Calculated properties

Ba3SmRu2O9 (P6_3/mmc, #194) / r2SCAN (remark: has imaginary modes) / high-frequency edge of the phonon DOS: 797 cm-1
MoB3 (R-3m, #166) / r2SCAN / high-frequency edge of the phonon DOS: 972 cm-1 / phonon band center: 553 cm-1 / θD (from mean phonon frequency): 1062 K / largest frequency gap in the phonon band structure: 87 cm-1 / zero-point energy: 102.9 meV atom⁻¹ / isochoric specific heat capacity (298 K): 0.451 kJ/(kg K)
C7H7NO6Zn (C2/c, #15) / r2SCAN+rVV10 / high-frequency edge of the phonon DOS: 3425 cm-1 / zone-center wavenumber νLO of the highest longitudinal mode: 3425 cm-1 / phonon band center: 999 cm-1 / θD (from mean phonon frequency): 1917 K / largest frequency gap in the phonon band structure: 1499 cm-1 / zero-point energy: 185.8 meV atom⁻¹
Ag4ZrF10 (I4/m, #87) / r2SCAN (remark: has imaginary modes; may be too low, without LO-TO splitting) / high-frequency edge of the phonon DOS: 517 cm-1
MgAs2O6 (P63/mcm) / r2SCAN / high-frequency edge of the phonon DOS: 799 cm-1 / phonon band center: 450 cm-1 / θD (from mean phonon frequency): 863 K / largest frequency gap in the phonon band structure: 0 cm-1 / zero-point energy: 83.7 meV atom⁻¹ / isochoric specific heat capacity (298 K): 0.561 kJ/(kg K)
AlSbO4 (Cmmm, #65) / r2SCAN / high-frequency edge of the phonon DOS: 846 cm-1 / zone-center wavenumber νLO of the highest longitudinal mode: 842 cm-1 / phonon band center: 450 cm-1 / θD (from mean phonon frequency): 864 K / largest frequency gap in the phonon band structure: 0 cm-1 / zero-point energy: 83.7 meV atom⁻¹
tetragonal BiOI (P4/nmm, #129) / r2SCAN+rVV10 / high-frequency edge of the phonon DOS: 497 cm-1 / zone-center wavenumber νLO of the highest longitudinal mode: 497 cm-1 / phonon band center: 174 cm-1 / θD (from mean phonon frequency): 333 K / largest frequency gap in the phonon band structure: 77 cm-1 / zero-point energy: 32.3 meV atom⁻¹ [experiment: Debye temperature = 146 K (matlockite (PbFCl type), single crystal)]
CsCuC2 (P4_2/mmc, #131) / r2SCAN / high-frequency edge of the phonon DOS: 1982 cm-1 / phonon band center: 366 cm-1 / θD (from mean phonon frequency): 701 K / largest frequency gap in the phonon band structure: 1299 cm-1 / zero-point energy: 68.0 meV atom⁻¹ / isochoric specific heat capacity (298 K): 0.362 kJ/(kg K)